Relaxed structures from a DFT study of interstitial C near the interface of SiO2 on the polar faces of 4H-SiC (model 3)

They can include metastable forms and reference structures, such as a clean host or a free molecule. Learned potentials proposed many of the starting structures, and made any amorphous part.

A periodic cell (C92H8O62Si119, charge +1, net moment 1 μB), relaxed in r2SCAN:
281
Lattice="11.0972 0 0 -0.4268 11.089 0 -0.2774 0.1456 26.3739" pbc="T T T"
C 4.116 4.511 0.597
C 0.027 0.061 0.747
C 8.022 0.803 0.659
C 5.022 1.538 0.69
C 1.954 2.19 0.742
C 10.125 3.024 0.719
C 7.133 3.781 0.666
C 1.154 5.235 0.743
C 3.285 7.508 0.678
C 5.503 9.656 0.677
C 9.295 5.98 0.786
C 6.301 6.722 0.754
C 0.334 8.186 0.804
C 8.503 8.993 0.811
C 2.406 10.421 0.837
Si 3.71 2.762 1.231
Si 9.761 1.276 1.267
Si 6.732 2.043 1.3
Si 0.719 3.508 1.331
Si 8.845 4.255 1.315
Si 5.847 4.992 1.298
Si 2.862 5.743 1.288
Si 8.025 7.216 1.338
Si 5.028 7.962 1.336
Si 4.182 10.899 1.28
Si -0.111 6.469 1.37
Si 2.014 8.679 1.417
Si 10.22 9.456 1.41
Si 7.171 10.2 1.364
Si 1.611 0.556 1.62
C 9.724 1.284 3.192
C 6.722 2.031 3.19
C 3.717 2.769 3.158
C 0.744 3.505 3.222
C 8.851 4.244 3.208
C 5.855 4.989 3.187
C 2.881 5.735 3.188
C 8.012 7.224 3.224
C 5.013 7.952 3.216
C 7.162 10.172 3.235
C 4.163 10.896 3.194
C -0.1 6.466 3.251
C 2.033 8.678 3.284
C 10.17 9.434 3.283
C 1.609 0.55 3.407
Si 6.297 0.308 3.845
Si 8.434 2.517 3.832
Si 5.433 3.263 3.815
Si 2.454 4.005 3.831
Si 7.573 5.482 3.833
Si 4.583 6.221 3.837
Si 3.339 1.056 3.884
Si 0.304 1.801 3.904
Si 10.56 4.742 3.859
Si 1.605 6.949 3.88
Si 9.721 7.703 3.88
Si 6.727 8.443 3.855
Si 3.742 9.18 3.872
Si 8.873 10.662 3.872
Si 0.758 9.897 3.955
C 6.298 0.298 5.737
C 8.434 2.516 5.73
C 5.44 3.26 5.715
C 2.459 4.002 5.731
C 7.576 5.48 5.729
C 4.586 6.22 5.73
C 6.722 8.433 5.744
C 3.327 1.048 5.769
C 0.317 1.791 5.782
C 10.57 4.742 5.751
C 1.609 6.954 5.767
C 9.717 7.699 5.768
C 3.739 9.178 5.761
C 0.756 9.906 5.822
C 8.866 10.652 5.762
Si 6.722 2.025 6.349
Si 5.866 4.986 6.349
Si 1.608 0.558 6.408
Si 9.71 1.288 6.384
Si 3.74 2.775 6.37
Si 0.755 3.516 6.386
Si 8.862 4.245 6.356
Si 2.887 5.722 6.378
Si -0.098 6.467 6.391
Si 8.007 7.203 6.37
Si 5.015 7.939 6.375
Si 2.039 8.673 6.414
Si 10.139 9.419 6.416
Si 7.155 10.153 6.374
Si 4.171 10.898 6.386
C 6.719 2.02 8.231
C 3.733 2.773 8.249
C 8.869 4.248 8.236
C 5.862 4.986 8.234
C 1.603 0.556 8.298
C 9.714 1.281 8.258
C 0.76 3.514 8.272
C 2.882 5.724 8.265
C -0.093 6.476 8.278
C 8.011 7.204 8.251
C 5.01 7.934 8.261
C 2.034 8.676 8.299
C 10.142 9.421 8.303
C 7.155 10.142 8.259
C 4.162 10.893 8.265
Si 7.155 3.752 8.838
Si 10.988 0.058 8.935
Si 8.007 0.782 8.867
Si 5.003 1.536 8.876
Si 2.04 2.283 8.922
Si 10.146 3.003 8.878
Si 4.154 4.487 8.889
Si 1.18 5.238 8.913
Si 9.297 5.978 8.883
Si 6.308 6.711 8.872
Si 3.307 7.438 8.924
Si 0.328 8.196 8.948
Si 8.442 8.915 8.925
Si 5.444 9.657 8.889
Si 2.457 10.403 8.92
C 8 0.768 10.738
C 7.158 3.753 10.7
C 6.315 6.713 10.749
C 10.98 0.064 10.843
C 4.992 1.534 10.758
C 2.043 2.288 10.827
C 10.145 2.991 10.755
C 4.146 4.487 10.778
C 1.173 5.239 10.808
C 9.312 5.981 10.764
C 3.297 7.431 10.83
C 8.452 8.904 10.837
C 5.44 9.649 10.771
C 2.453 10.407 10.81
C 0.333 8.21 10.864
Si 6.718 2.021 11.291
Si 8.875 4.246 11.315
Si 5.872 4.985 11.314
Si 1.604 0.559 11.444
Si 9.662 1.292 11.434
Si 0.736 3.515 11.415
Si 8.019 7.158 11.443
Si 5.019 7.918 11.396
Si 7.15 10.137 11.395
Si 4.168 10.89 11.397
Si 3.759 2.78 11.472
Si 2.871 5.698 11.47
Si -0.094 6.477 11.458
Si 2.047 8.698 11.491
Si 10.146 9.437 11.521
C 6.714 1.998 13.1
C 8.902 4.254 13.136
C 5.855 4.987 13.13
C 1.607 0.588 13.324
C 0.707 3.516 13.293
C 5.026 7.881 13.268
C 7.138 10.11 13.268
C 4.189 10.882 13.279
C 9.611 1.299 13.357
C 3.792 2.783 13.449
C 2.866 5.67 13.417
C -0.07 6.484 13.367
C 8.027 7.111 13.369
C 2.079 8.721 13.42
C 10.155 9.46 13.483
Si 6.321 0.334 13.781
Si 0.239 1.793 13.847
Si 3.36 1.026 13.92
Si 8.28 2.655 13.869
Si 5.646 3.302 13.899
Si 10.512 4.758 13.885
Si 7.535 5.267 13.891
Si 4.627 6.14 13.865
Si 6.738 8.353 13.852
Si 2.386 3.914 14.044
Si 1.644 6.985 13.992
Si 9.716 7.682 14.019
Si 3.851 9.159 13.969
Si 8.776 10.661 14.007
Si 0.808 9.991 14.071
C 7.162 3.732 15.118
O 6.444 0.555 15.396
O 3.428 0.855 15.542
O 0.096 1.856 15.459
O 10.218 4.826 15.515
O 4.83 5.942 15.479
H 9.712 7.643 15.502
O 6.699 8.252 15.477
O 1.756 7.144 15.619
O 4.218 9.138 15.602
O 8.455 10.674 15.641
O 2.048 3.637 15.68
O 1.029 10.238 15.716
H 7.168 3.725 16.203
Si 1.016 2.639 16.527
Si 5.543 8.745 16.502
Si 7.107 11.1 16.46
Si 2.411 0.167 16.594
Si 10.513 4.867 17.102
Si 4.701 6.048 17.077
Si 1.85 6.741 17.168
O 1.711 1.439 17.345
O 6.292 9.951 17.288
O 7.916 1.2 17.467
O -0.004 3.413 17.515
O 0.594 5.851 17.513
O 3.166 5.89 17.507
O 5.212 7.529 17.517
O 5.495 4.852 17.794
O 2.76 10.536 17.802
O 9.315 5.478 18.012
O 1.773 7.955 18.221
Si 7.614 1.67 18.96
O 7.037 3.178 19.009
Si 5.721 4.095 19.201
Si 9.634 6.262 19.421
O 10.494 7.658 19.366
Si 2.612 10.509 19.409
O 4.465 3.164 19.634
Si 0.909 8.22 19.564
O 6.548 0.678 19.694
O 9.009 1.624 19.782
O 1.185 9.806 19.825
O 3.862 9.585 19.901
O 8.195 6.653 20.024
O 3.095 0.903 20.062
O 5.972 5.215 20.337
O 10.452 5.18 20.331
O 5.921 7.867 20.513
Si 3.862 2.151 20.753
Si 6.789 6.531 20.792
O 1.498 7.452 20.877
Si 4.825 8.937 21.021
Si 6.302 0.609 21.305
Si 9.07 1.707 21.388
O 5.044 1.543 21.681
O 2.896 2.975 21.747
O 9.447 3.203 21.831
Si 10.377 4.517 21.8
O 5.6 10.163 21.756
O 10.131 0.665 22.01
O 7.62 1.255 21.988
O 3.849 8.111 22.032
O 2.899 5.616 22.067
Si 2.542 7.185 22.058
O 0.718 4.189 22.442
O 7.105 6.349 22.376
Si 2.32 4.193 22.614
O 9.669 5.606 22.742
O 8.705 9.652 23.261
Si 8.276 5.985 23.42
Si 9.474 11.07 23.448
C 1.707 7.702 23.802
O 0.526 7.848 23.9
O -0.155 11.014 24.126
O 2.734 4.127 24.194
O 8.63 7.27 24.314
Si 8.037 8.739 24.419
O 9.003 0.872 24.453
O 7.862 4.85 24.473
O 6.426 8.611 24.523
O 5.321 4.317 24.596
O 7.028 2.427 24.666
O 3.856 6.433 24.715
O 3.934 9.126 24.698
O 5.95 11.098 24.656
Si 3.89 4.842 25.104
Si 7.564 1.011 25.179
Si 6.769 3.91 25.184
Si 3.131 7.803 25.198
Si 5.38 9.68 25.195
Si 0.805 0.385 25.567
O 1.373 1.953 25.705
O 8.526 9.442 25.785
O 1.73 10.53 25.791
H 4.751 1.663 25.965
H 9.881 3.194 25.994
H 0.824 5.37 26.018
H 6.039 6.878 26.032
H 9.056 6.142 26.071
H 0.049 8.352 26.081

A periodic cell (C92H8O62Si119, charge +1, net moment 1 μB), relaxed in r2SCAN:
281
Lattice="11.0972 0 0 -0.4268 11.089 0 -0.2774 0.1456 26.3739" pbc="T T T"
C 8.025 0.763 0.62
C 4.134 4.457 0.63
C 3.331 7.431 0.571
C 0.02 0.072 0.701
C 10.145 3.006 0.721
C 7.14 3.735 0.685
C 1.178 5.208 0.739
C 5.537 9.612 0.69
C 5.035 1.499 0.755
C 1.988 2.2 0.783
C 9.322 5.952 0.772
C 6.346 6.686 0.757
C 0.383 8.171 0.779
C 8.555 8.94 0.83
C 2.54 10.364 0.94
Si 9.736 1.274 1.275
Si 6.75 2.01 1.331
Si 3.745 2.74 1.29
Si 8.857 4.235 1.317
Si 5.866 4.962 1.312
Si 2.892 5.703 1.278
Si 5.054 7.908 1.31
Si 7.212 10.153 1.347
Si 0.737 3.504 1.358
Si -0.082 6.442 1.359
Si 8.057 7.176 1.356
Si 2.085 8.583 1.377
Si 10.252 9.426 1.395
Si 4.296 10.865 1.383
Si 1.645 0.531 1.539
C 9.742 1.263 3.183
C 6.754 2.003 3.209
C 3.742 2.745 3.191
C 0.763 3.488 3.233
C 8.873 4.226 3.208
C 5.878 4.964 3.197
C 2.905 5.713 3.182
C -0.075 6.449 3.239
C 8.041 7.197 3.232
C 5.036 7.919 3.2
C 7.199 10.143 3.224
C 1.646 0.514 3.344
C 2.076 8.648 3.251
C 10.214 9.422 3.267
C 4.216 10.871 3.251
Si 8.46 2.503 3.845
Si 5.461 3.242 3.836
Si 2.476 3.989 3.845
Si 7.595 5.461 3.846
Si 4.605 6.197 3.842
Si 6.348 0.282 3.875
Si 3.366 1.031 3.892
Si 0.336 1.773 3.885
Si 10.579 4.728 3.865
Si 1.631 6.924 3.875
Si 9.75 7.686 3.876
Si 6.75 8.415 3.852
Si 3.778 9.144 3.881
Si 0.798 9.871 3.935
Si 8.906 10.636 3.869
C 8.458 2.502 5.734
C 5.461 3.243 5.725
C 2.477 3.991 5.736
C 7.594 5.464 5.735
C 4.603 6.203 5.732
C 6.74 8.417 5.74
C 6.328 0.282 5.753
C 3.341 1.031 5.768
C 0.342 1.77 5.763
C 10.587 4.731 5.751
C 1.628 6.941 5.76
C 9.739 7.687 5.762
C 3.759 9.157 5.762
C 0.784 9.892 5.803
C 8.889 10.636 5.755
Si 1.627 0.541 6.408
Si 9.733 1.273 6.383
Si 6.745 2.013 6.362
Si 3.756 2.763 6.376
Si 0.772 3.502 6.385
Si 8.88 4.235 6.365
Si 5.882 4.973 6.36
Si 2.903 5.711 6.384
Si -0.08 6.456 6.393
Si 8.025 7.19 6.372
Si 5.034 7.922 6.381
Si 2.058 8.658 6.416
Si 10.163 9.406 6.412
Si 7.179 10.135 6.381
Si 4.19 10.882 6.389
C 6.733 2.013 8.235
C 8.882 4.242 8.24
C 5.873 4.979 8.239
C 1.614 0.548 8.294
C 9.729 1.273 8.254
C 3.743 2.765 8.25
C 0.77 3.505 8.27
C 2.892 5.718 8.267
C -0.081 6.469 8.278
C 8.025 7.196 8.251
C 5.022 7.926 8.261
C 2.045 8.668 8.297
C 10.157 9.413 8.298
C 7.171 10.132 8.259
C 4.173 10.885 8.263
Si 7.166 3.748 8.844
Si 10.998 0.051 8.935
Si 8.02 0.776 8.867
Si 5.013 1.531 8.877
Si 2.049 2.277 8.923
Si 10.155 2.997 8.88
Si 4.162 4.483 8.895
Si 1.188 5.232 8.917
Si 9.308 5.973 8.889
Si 6.319 6.706 8.876
Si 3.316 7.433 8.928
Si 8.455 8.908 8.926
Si 5.456 9.651 8.888
Si 2.465 10.396 8.919
Si 0.338 8.19 8.951
C 8.006 0.769 10.735
C 7.163 3.755 10.703
C -0.114 0.063 10.841
C 4.996 1.534 10.755
C 2.045 2.288 10.827
C 10.15 2.992 10.756
C 4.147 4.489 10.784
C 1.176 5.241 10.812
C 9.319 5.982 10.77
C 6.32 6.714 10.75
C 3.3 7.434 10.832
C 8.457 8.902 10.834
C 5.444 9.65 10.767
C 2.451 10.406 10.806
C 0.336 8.209 10.868
Si 6.724 2.022 11.287
Si 8.881 4.246 11.319
Si 5.875 4.985 11.316
Si 1.604 0.56 11.444
Si 9.668 1.293 11.432
Si 0.739 3.517 11.418
Si 8.024 7.158 11.446
Si 5.024 7.921 11.395
Si 7.156 10.137 11.389
Si 4.166 10.89 11.386
Si 3.761 2.779 11.473
Si 2.87 5.704 11.479
Si -0.087 6.479 11.471
Si 2.048 8.699 11.496
Si 10.147 9.438 11.523
C 6.711 2.004 13.095
C 8.9 4.261 13.139
C 5.849 4.995 13.13
C 1.597 0.598 13.325
C 0.704 3.529 13.296
C 5.022 7.894 13.264
C 7.134 10.117 13.258
C 4.174 10.888 13.26
C 9.609 1.309 13.353
C 2.857 5.689 13.436
C -0.07 6.496 13.389
C 8.02 7.118 13.373
C 2.071 8.733 13.427
C 3.786 2.789 13.451
C 10.142 9.47 13.486
Si 6.304 0.334 13.749
Si 0.232 1.808 13.849
Si 3.352 1.031 13.918
Si 8.278 2.66 13.866
Si 5.641 3.307 13.896
Si 10.506 4.769 13.897
Si 7.529 5.273 13.89
Si 4.623 6.154 13.859
Si 6.732 8.363 13.852
Si 2.384 3.927 14.046
Si 1.641 7.009 14.039
Si 9.708 7.692 14.026
Si 3.844 9.172 13.963
Si 8.764 10.678 14.006
Si 0.794 10.003 14.07
C 7.156 3.736 15.114
O 6.367 0.527 15.363
O 3.408 0.847 15.541
O 0.075 1.898 15.461
O 10.194 4.844 15.528
O 4.829 5.973 15.471
H 9.697 7.66 15.509
O 6.69 8.277 15.479
O 4.205 9.158 15.596
O 8.418 10.728 15.638
O 2.045 3.661 15.68
O 1.75 7.228 15.675
O 0.986 10.259 15.715
H 7.159 3.732 16.199
Si 7.047 11.134 16.43
Si 1.003 2.677 16.526
Si 5.529 8.771 16.498
Si 2.372 0.184 16.59
Si 10.493 4.909 17.115
Si 4.667 6.083 17.062
Si 1.831 6.796 17.233
O 1.69 1.469 17.334
O 6.277 9.978 17.288
O 7.751 1.312 17.372
O 0.007 3.466 17.528
O 0.545 5.929 17.511
O 3.137 5.901 17.488
O 5.177 7.562 17.512
O 5.459 4.886 17.773
O 2.676 10.54 17.816
O 9.299 5.501 18.047
O 1.812 7.887 18.431
Si 7.476 1.743 18.877
O 6.948 3.257 19.041
Si 5.635 4.182 19.208
Si 2.521 10.588 19.424
Si 9.589 6.301 19.456
O 10.5 7.661 19.464
O 6.407 0.755 19.615
O 8.915 1.649 19.61
O 4.363 3.276 19.649
Si 0.903 8.235 19.738
O 3.801 9.736 19.948
O 1.126 9.848 19.871
O 2.956 1.012 20.023
O 8.135 6.733 19.994
O 5.89 5.336 20.311
O 10.341 5.217 20.413
O 5.877 8.014 20.429
Si 3.725 2.248 20.737
Si 6.709 6.664 20.731
Si 4.783 9.047 21.021
Si 6.194 0.729 21.234
Si 8.999 1.661 21.205
O 1.392 7.625 21.181
O 4.903 1.601 21.648
O 9.793 0.355 21.73
O 9.753 2.958 21.73
O 2.755 3.07 21.741
O 5.592 10.28 21.739
O 7.495 1.506 21.827
Si 10.31 4.458 21.829
O 3.852 8.182 22.021
O 2.892 5.707 22.088
O 6.983 6.541 22.329
Si 2.538 7.281 22.27
O 0.649 4.41 22.546
Si 2.255 4.318 22.631
O 9.292 5.237 22.786
Si 9.306 11.03 23.265
Si 8.04 5.988 23.401
O 9.291 9.422 23.356
O 2.127 7.535 23.87
O -0.207 0.805 24.008
O 8.457 0.293 24.155
O 2.654 4.176 24.215
O 8.643 7.191 24.275
Si 8.286 8.729 24.438
O 7.347 5.086 24.518
O 6.683 8.917 24.509
O 4.16 8.894 24.639
O 7.399 2.496 24.655
O 5.157 3.748 24.707
O 6.004 0.188 24.785
O 4.195 6.236 24.761
Si 3.305 7.574 25.035
C 1.522 10.734 24.971
Si 7.407 0.97 25.142
Si 3.904 4.672 25.13
Si 6.693 3.82 25.218
Si 5.424 9.705 25.198
Si 0.456 0.737 25.447
O 1.399 2.064 25.721
O 2.396 10.384 25.721
O 8.806 9.281 25.854
H 4.744 1.608 26.035
H 9.881 3.209 25.997
H 0.852 5.338 26.014
H 6.099 6.825 26.036
H 9.061 6.122 26.055
H 0.091 8.302 26.055

A periodic cell (C92H8O62Si119), relaxed in r2SCAN:
281
Lattice="11.0972 0 0 -0.4268 11.089 0 -0.2774 0.1456 26.3739" pbc="T T T"
C 4.141 4.49 0.603
C 3.286 7.473 0.589
C 0.064 0.059 0.729
C 8.06 0.773 0.652
C 5.046 1.517 0.702
C 10.151 3.008 0.724
C 7.154 3.751 0.667
C 1.171 5.216 0.741
C 5.513 9.641 0.685
C 1.986 2.194 0.774
C 9.314 5.959 0.782
C 6.326 6.699 0.76
C 0.352 8.169 0.776
C 8.525 8.975 0.784
C 2.441 10.41 0.867
Si 3.739 2.751 1.244
Si 9.793 1.259 1.265
Si 6.76 2.014 1.297
Si 0.743 3.498 1.343
Si 8.866 4.235 1.313
Si 5.868 4.971 1.299
Si 2.881 5.731 1.264
Si 8.044 7.197 1.33
Si 5.023 7.931 1.301
Si 4.207 10.881 1.303
Si -0.089 6.452 1.358
Si 2.047 8.652 1.371
Si 10.246 9.446 1.377
Si 7.191 10.174 1.356
Si 1.643 0.542 1.623
C 9.744 1.272 3.192
C 6.744 2.014 3.19
C 3.739 2.757 3.17
C 0.758 3.497 3.233
C 8.868 4.232 3.208
C 5.873 4.973 3.19
C 2.897 5.724 3.176
C -0.085 6.457 3.243
C 8.03 7.213 3.218
C 5.021 7.935 3.196
C 7.18 10.157 3.23
C 4.185 10.885 3.21
C 2.051 8.661 3.258
C 10.187 9.423 3.261
C 1.625 0.542 3.412
Si 6.318 0.293 3.847
Si 8.453 2.505 3.83
Si 5.454 3.249 3.817
Si 2.472 3.997 3.829
Si 7.59 5.471 3.83
Si 4.596 6.208 3.828
Si 6.736 8.427 3.841
Si 3.357 1.045 3.888
Si 0.322 1.791 3.906
Si 10.576 4.735 3.857
Si 1.622 6.939 3.867
Si 9.738 7.694 3.868
Si 3.755 9.163 3.861
Si 0.777 9.882 3.937
Si 8.892 10.648 3.862
C 6.314 0.291 5.74
C 8.447 2.509 5.731
C 5.455 3.251 5.718
C 2.472 3.997 5.732
C 7.588 5.473 5.728
C 4.597 6.212 5.726
C 6.731 8.424 5.737
C 3.339 1.042 5.773
C 0.329 1.785 5.785
C 10.581 4.738 5.752
C 1.621 6.947 5.761
C 9.729 7.693 5.762
C 3.749 9.169 5.756
C 0.769 9.897 5.812
C 8.88 10.644 5.757
Si 6.735 2.019 6.35
Si 5.876 4.98 6.347
Si 1.619 0.55 6.404
Si 9.722 1.281 6.382
Si 3.752 2.771 6.369
Si 0.766 3.512 6.385
Si 8.873 4.241 6.355
Si 2.897 5.718 6.375
Si -0.087 6.463 6.386
Si 8.017 7.198 6.364
Si 5.024 7.932 6.37
Si 2.049 8.666 6.408
Si 10.152 9.412 6.409
Si 7.167 10.145 6.368
Si 4.182 10.89 6.383
C 6.728 2.017 8.232
C 8.877 4.246 8.237
C 5.869 4.983 8.235
C 8.02 7.201 8.249
C 1.611 0.552 8.297
C 9.722 1.278 8.258
C 3.74 2.771 8.251
C 0.767 3.512 8.274
C 2.889 5.722 8.266
C -0.085 6.474 8.278
C 5.017 7.931 8.259
C 2.041 8.673 8.297
C 10.151 9.418 8.301
C 7.164 10.138 8.257
C 4.17 10.89 8.264
Si 7.161 3.752 8.837
Si 10.994 0.056 8.931
Si 8.014 0.78 8.864
Si 5.01 1.535 8.873
Si 2.046 2.281 8.92
Si 10.152 3.002 8.876
Si 4.159 4.488 8.889
Si 1.186 5.238 8.914
Si 9.304 5.978 8.882
Si 6.314 6.71 8.869
Si 3.312 7.437 8.923
Si 0.334 8.195 8.946
Si 8.449 8.913 8.921
Si 5.451 9.655 8.885
Si 2.463 10.401 8.917
C 8.004 0.77 10.737
C 7.161 3.755 10.7
C 6.319 6.715 10.749
C -0.113 0.065 10.843
C 4.996 1.536 10.756
C 2.046 2.289 10.829
C 10.149 2.993 10.756
C 4.147 4.49 10.784
C 1.176 5.243 10.814
C 9.318 5.984 10.768
C 3.3 7.435 10.833
C 8.456 8.905 10.836
C 5.444 9.651 10.77
C 2.455 10.407 10.811
C 0.336 8.211 10.867
Si 6.723 2.023 11.287
Si 8.879 4.247 11.313
Si 5.875 4.986 11.312
Si 1.606 0.561 11.443
Si 9.667 1.294 11.43
Si 0.74 3.517 11.415
Si 8.023 7.16 11.441
Si 5.024 7.921 11.393
Si 7.155 10.139 11.391
Si 4.17 10.893 11.391
Si 3.761 2.78 11.471
Si 2.871 5.705 11.477
Si -0.087 6.48 11.467
Si 2.049 8.699 11.494
Si 10.149 9.439 11.519
C 6.714 2.004 13.097
C 8.901 4.26 13.135
C 5.853 4.994 13.13
C 1.603 0.595 13.326
C 0.706 3.525 13.296
C 5.025 7.891 13.267
C 7.137 10.116 13.265
C 4.185 10.89 13.273
C 9.611 1.306 13.356
C 2.861 5.685 13.438
C -0.067 6.493 13.388
C 8.024 7.117 13.371
C 2.077 8.73 13.428
C 3.789 2.788 13.453
C 10.15 9.467 13.485
Si 6.317 0.339 13.769
Si 0.237 1.802 13.847
Si 3.358 1.03 13.923
Si 8.281 2.66 13.865
Si 5.645 3.307 13.896
Si 10.508 4.764 13.89
Si 7.533 5.272 13.888
Si 4.627 6.15 13.864
Si 6.736 8.36 13.852
Si 2.386 3.923 14.046
Si 1.644 7.006 14.037
Si 9.712 7.69 14.023
Si 3.849 9.17 13.964
Si 8.773 10.67 14.005
Si 0.802 10 14.072
C 7.16 3.736 15.115
O 6.422 0.554 15.386
O 3.418 0.845 15.546
O 0.087 1.878 15.46
O 10.191 4.825 15.519
O 4.839 5.964 15.477
H 9.699 7.656 15.506
O 6.692 8.264 15.479
O 4.214 9.158 15.597
O 8.444 10.696 15.64
O 2.047 3.648 15.681
O 1.755 7.218 15.674
O 1.002 10.252 15.718
H 7.164 3.731 16.201
Si 1.01 2.659 16.527
Si 5.534 8.761 16.499
Si 7.089 11.116 16.451
Si 2.39 0.172 16.6
Si 10.49 4.885 17.105
Si 4.675 6.071 17.071
Si 1.832 6.773 17.229
O 1.701 1.456 17.341
O 6.287 9.964 17.287
O 7.866 1.235 17.445
O 0.001 3.441 17.52
O 0.55 5.897 17.492
O 3.142 5.884 17.484
O 5.179 7.554 17.515
O 5.469 4.884 17.795
O 2.702 10.526 17.819
O 9.293 5.482 18.028
O 1.799 7.859 18.425
Si 7.544 1.706 18.934
O 6.963 3.207 18.996
Si 5.655 4.127 19.205
Si 2.546 10.529 19.433
Si 9.601 6.247 19.455
O 10.485 7.626 19.453
O 4.396 3.196 19.616
O 6.496 0.7 19.67
O 8.943 1.707 19.742
Si 0.887 8.211 19.732
O 1.124 9.823 19.838
O 3.808 9.628 19.931
O 8.15 6.642 20.031
O 3.014 0.944 20.051
O 10.405 5.131 20.339
O 5.914 5.238 20.348
O 5.871 7.895 20.522
Si 3.787 2.19 20.746
Si 6.734 6.557 20.798
Si 4.762 8.956 21.051
O 1.357 7.605 21.171
Si 6.234 0.634 21.282
Si 8.999 1.713 21.346
O 4.973 1.562 21.653
O 2.862 3.05 21.747
O 5.565 10.193 21.749
O 9.977 0.537 21.849
Si 10.36 4.494 21.822
O 9.487 3.14 21.879
O 7.539 1.321 21.957
O 2.831 5.707 22.084
O 3.808 8.15 22.066
Si 2.471 7.278 22.302
O 7.056 6.376 22.382
O 0.695 4.216 22.485
Si 2.302 4.278 22.629
O 9.602 5.577 22.726
O 8.469 9.534 23.142
O 0.934 10.319 23.179
Si 9.345 10.891 23.268
Si 8.224 5.974 23.416
C 0.028 10.797 23.834
O 2.019 7.55 23.873
O 2.729 4.196 24.204
O 8.622 7.238 24.325
O 9.056 0.728 24.393
Si 7.954 8.675 24.415
O 7.783 4.859 24.468
O 5.295 4.092 24.612
O 6.363 8.534 24.579
O 7.192 2.391 24.662
O 3.919 9.123 24.703
O 5.988 11.059 24.66
O 4.111 6.4 24.764
Si 3.943 4.814 25.107
Si 3.175 7.713 25.053
Si 7.636 0.942 25.169
Si 6.779 3.836 25.189
Si 5.351 9.663 25.209
Si 0.886 0.443 25.554
O 1.409 2.02 25.713
O 8.509 9.419 25.738
O 1.805 10.595 25.818
H 4.763 1.637 25.976
H 9.913 3.184 26
H 0.841 5.348 26.016
H 6.056 6.842 26.04
H 9.072 6.117 26.067
H 0.083 8.316 26.052
